Computed values

| Crystal | Symmetry | Method | Remark | Magnetic moment [μB/atom] |
|---|---|---|---|---|
| V2Au3Zn | No. 123 | r²SCAN | - | 0.0 |
| Sr2CaCoS6 | P21/c | GGA-PBEsol | - | 0.1 |
| Sn2MnSe3S3 | No. 8 | HSE | - | 0.3 |
| Fe4O5 | No. 63 | HSE | not the ground state; doubtful: the result may owe much to the strain of another method's geometry | 1.6 |
| Mg4CrSTe4 | No. 82 | rVV10+SOC | - | 0.4 |
| CoAgNi5 | R3m | r²SCAN | - | 0.8 |
| Gd2Cu2In | No. 127 | HSE12s | - | 3.1 |
| TiTa2MoO6 | R3 | DFT-LDA | - | 0.0 |